Simulation summary

We ran LDA on the (0001) face of Hf3Sb in P63/mmc (t_film = 10.3 Å) and found that its E_vac − E_F is 4.30 eV.

When B3CoHf3Ru2 in Amm2 is calculated with LDA, the ΔH_f is -0.81 eV/atom.

We ran GGA-PBE on a film, in (11-20) orientation, of Bi (around 14 Å in thickness) and found that its lattice constant a is 4.827 Å, its lattice parameter b is 7.936 Å, its mean nearest-neighbor separation is 3.061 Å and its thickness d from the bottommost to the topmost atom is 11.30 Å.

When Sb2Se2Te in R3m is calculated with PBE0@PBE (remark: doubtful: the step to a band edge, which was taken from another method's bands, may not hold here), the theoretical band gap is 0.61 eV.

We ran GGA-PBEsol on the (001) face of CrSi6Ta2 in C222 (t_film = 6.5 Å) (remark: doubtful) and found that its DOS within ~0.2 eV of E_F is 0.883 states/eV per atom.

When V_O[0] (site 4 of 9) in La5O9Y in Cm (45-atom supercell, elemental reference states) is calculated with GGA-PBE (remark: doubtful: it includes the strain energy of another functional's geometry), the formation energy E_f is 6.43 eV.

When BrNaO3 in P213 is calculated with r²SCAN, the electron effective mass m* is 2.07 m_e.

We ran GGA-PBEsol on IrCoCu2Al4 in Cmm2 and found that its lattice constant a is 5.019 Å, its lattice parameter b is 7.951 Å and its cell parameter along the c axis is 5.100 Å.

When a film, in (001) orientation, of GdN (around 10 Å in thickness) is calculated with GGA-PBE, the total magnetic moment per atom is 3.50 μ_B/atom.

We ran r²SCAN on Ge5S3Se5Sn3 in Pm and found that its directionally averaged hole effective mass (harmonic mean) is 0.379 m_e.

When V_S[0] in Ge2STe in Pm (cell size N_atoms = 32) is calculated with GGA-PBEsol, the average outward breathing displacement of the defect's nearest neighbours is -0.847 Å and the maximum atomic displacement in the host lattice is 2.523 Å.

When Ge_Al in 3R-AlCuO2 (site fraction 1/7) is calculated with WC (remark: doubtful: it includes the strain energy of another functional's geometry), the energy of substitution is 5.82 eV.

When BC2NbV2 in P3m1 is calculated with r²SCAN, the volume is 10.0 A^3/atom.

When V_Se[0] (site 2 of 4) in MoSe8W3 in P-6m2 (cell size N_atoms = 36) is calculated with HSE06@PBE, the theoretical max. energy gap near E_F is 1.180 eV and the theoretical energy gap between occupied and unoccupied states is 1.180 eV.

We ran GGA-PBE on Pd2GeSi in Pmn21 and found that its ΔH_f is -0.47 eV/atom.

When Te_Cl in Cl6Cs2Re in Fm-3m (site fraction 1/24) is calculated with MACE-MPA-0 (machine-learned potential), the energy of substitution is 2.41 eV.